Calculated properties

r2SCAN meta-GGA run on CuCaAs2O7 (P21/c) finished: ∂E_g/∂p = 7.5 meV/GPa, calculated band-gap deformation potential dE_g/d ln V = -0.60 eV, calculated change in the smallest direct energy gap per unit volumetric strain = -0.48 eV, log-log slope of magnetic moment versus volume = 0.00, bulk modulus of elasticity = 80.4 GPa
r2SCAN meta-GGA run on Sn6Ag3Sr2 (P-62m), recoil-free γ-ray resonance absorption by tin-119 finished: site-averaged isomer shift δ_IS (CaSnO3 or SnO2 reference) = 2.31 mm/s
r2SCAN meta-GGA run on Fe2RuIr6 (P-1) finished: mean Bader effective charge Q_B of Fe = 0.76 e, mean Bader effective charge Q_B of Ru = 0.23 e, mean Bader effective charge Q_B of Ir = -0.29 e
r2SCAN meta-GGA run on Sc2GeTe (R3m) finished: calculated VBM–CBM gap = 0.00 eV
r²SCAN+rVV10 run on Cu2Ba5S6 (Pbam) finished: principal component of the electric field gradient at the copper site = 11.7 ×10²¹ V/m², (V_xx − V_yy)/V_zz at the Cu site = 0.19, Cu NQCC (absolute value) = 62.2 MHz, highest ν_NQR(Cu) = 31.3 MHz
HSE06 hybrid DFT run on NpIBr6 (C2/m) finished: calculated minimum direct band gap = 1.68 eV
r2SCAN meta-GGA run on Sn2Mg2Sr (P4/nmm) finished: real relative permittivity (n² − k²) at 633 nm = 14, imaginary dielectric function ε_2(633 nm) = 19
r2SCAN meta-GGA run on PaKCs2F8 (I-4m2) finished: energy difference between the first and second conduction bands = 0.00 eV, valence-band hole effective mass = 42 m_e, effective hole mass for density of states calculations = 29 m_e, effective valence band density of states (300 K) = 3.8e+21 cm⁻³, energy separation between the two highest valence bands = 0.00 eV